DFT results

Task: estimate the transition-state theory on optB88-vdW//r²SCAN+rVV10 (no better than guessing on published processes) result for the initial uptake of tricarbonyl(2,3-dimethylbutadiene)ruthenium after the inhibitor acetylacetone (enol) (100 Pa; a full layer wherever it stays) on bare TiN(100) substrate compared with an amorphous Si3N4 substrate exposing 4.3 NH2 and 4.3 NH sites per nm² (precursor at 10 Pa) (remark: r2SCAN+rVV10 missed its lab check on sticking probabilities; first steps on ideal surfaces, not a film's selectivity; one patch of a glass that a learned potential made; the slab has a lower form; this approach missed its lab check on selectivity; uptake on TiN(100) may be too low).
Answer: log₁₀ of the uptake selectivity ratio, TiN(100) over Si3N4, at 150 °C -30.8, log₁₀ of the uptake selectivity ratio, TiN(100) over Si3N4, at 250 °C -25.4 and log₁₀ of the uptake selectivity ratio, TiN(100) over Si3N4, at 350 °C -21.7